orthorhombic Na4PdPtTe4 in Pmc21
functional: r2SCAN+rVV10
shear modulus: 11 GPa
Young's modulus: 28 GPa

monoclinic Cu2ZnMn(AsO4)2 in C2/m
functional: DFT-r2SCAN
shear modulus: 43 GPa
Young's modulus: 116 GPa

orthorhombic Co5Ga6 in Immm
functional: DFT-r2SCAN
shear modulus: 79 GPa
Young's modulus: 201 GPa

monoclinic Cu2AlS3 in Cc
functional: DFT-r2SCAN
shear modulus: 30 GPa
Young's modulus: 81 GPa

cubic Ti2MoAl in Fm-3m
functional: DFT-r2SCAN
shear modulus: 52.3 GPa
Young's modulus: 141 GPa

CaCu3Os4O12 in Im-3
functional: r2SCAN+U
shear modulus: 83 GPa
Young's modulus: 223 GPa

monoclinic LaMo2O6 in Pc
functional: r2SCAN+U
shear modulus: 75 GPa
Young's modulus: 198 GPa

Hf6CrMn3Ga2N2 in Imma
functional: DFT-r2SCAN
shear modulus: 107 GPa
Young's modulus: 258 GPa

monoclinic Y2MgSe4 in C2/m
functional: r2SCAN+rVV10
shear modulus: 28 GPa
Young's modulus: 71 GPa

tetragonal CuNiO2 in I41/amd
functional: r2SCAN+U
shear modulus: 77 GPa
Young's modulus: 203 GPa

cubic HfZrFe4 in F-43m
functional: DFT-r2SCAN
shear modulus: 91 GPa
Young's modulus: 225 GPa

orthorhombic Y2Zr2O2N2I3F in Pmmn
functional: r2SCAN+rVV10
shear modulus: 29 GPa
Young's modulus: 72 GPa

trigonal Pd2Al3O7 in P3
functional: DFT-r2SCAN
shear modulus: 107 GPa
Young's modulus: 275 GPa

orthorhombic V3BO in Cmcm
functional: DFT-r2SCAN
shear modulus: 138 GPa
Young's modulus: 341 GPa

Ba4Mo3TcO12 in Im-3m
functional: DFT-r2SCAN
shear modulus: 94 GPa
Young's modulus: 241 GPa

hexagonal MnPdGa in P63/mmc
functional: DFT-r2SCAN
shear modulus: 47 GPa
Young's modulus: 126 GPa

monoclinic CaAl2F8 in P21/m
functional: DFT-r2SCAN
shear modulus: 54.9 GPa
Young's modulus: 128 GPa

tetragonal Zn5Fe18O32 in I-4
functional: r2SCAN+U
shear modulus: 71 GPa
Young's modulus: 185 GPa

rhombohedral Sb2Po2Te in R-3m
functional: r2SCAN+D4
shear modulus: 20 GPa
Young's modulus: 49 GPa

monoclinic Cu24Fe2O15 in C2
functional: r2SCAN+U
shear modulus: 10 GPa
Young's modulus: 28 GPa

tetragonal Li2V3O5 in P41
functional: r2SCAN+U
shear modulus: 98 GPa
Young's modulus: 243 GPa

rhombohedral Tl2Sb2S in R-3m
functional: r2SCAN+rVV10
shear modulus: 14 GPa
Young's modulus: 34 GPa

B1 AlN
functional: DFT-r2SCAN
shear modulus: 240 GPa
Young's modulus: 558 GPa
experiment: AlN (P63mc): shear modulus 131 GPa, Young's modulus 350 GPa (typical value)

orthorhombic SiTe in Cmc21
functional: r2SCAN+rVV10
shear modulus: 19 GPa
Young's modulus: 46 GPa

Pb2MgIrO6 in C2/m
functional: DFT-r2SCAN
shear modulus: 56 GPa
Young's modulus: 147 GPa

MnCoB in Fmmm
functional: DFT-r2SCAN
shear modulus: 143 GPa
Young's modulus: 346 GPa

LiV2F6 in P321
functional: r2SCAN+U
shear modulus: 34 GPa
Young's modulus: 90 GPa

orthorhombic LiMoCo2B8 in Amm2
functional: DFT-r2SCAN
shear modulus: 160 GPa
Young's modulus: 396 GPa

Zr4V3CrAs4 in Pmmm
functional: DFT-r2SCAN
shear modulus: 76 GPa
Young's modulus: 193 GPa

trigonal Ta4Mn7Si in P-3m1
functional: DFT-r2SCAN
shear modulus: 128 GPa
Young's modulus: 314 GPa

TiMn2GaC2 in P63/mmc
functional: DFT-PBEsol
shear modulus: 113 GPa
Young's modulus: 286 GPa

tetragonal SrCrO2 in P4/mmm
functional: r2SCAN+U
shear modulus: 83 GPa
Young's modulus: 202 GPa